compound, space group, theory, result
PdPt, No. 194, r²SCAN, "maximum on-site magnetic moment 0.41 Bohr magnetons; saturation magnetization 0.27 T; magnitude of the spin polarisation of the Fermi-level density of states 26 %; lowest energy among non-FM spin configurations, referenced to FM 3 meV per magnetic atom"
AcSbTe, No. 139, rev-vdW-DF2, ΔH_f -1.27 eV per atom
LiNbRhAl, F-43m, HSE06, computed smallest valence-to-conduction band separation at the same k-point 1.33 eV
Ni3CdInS2, No. 166, "phonons alone in r2SCAN, at 300 K", "electron λ_mfp (300 K, r2SCAN) 11.6 nm"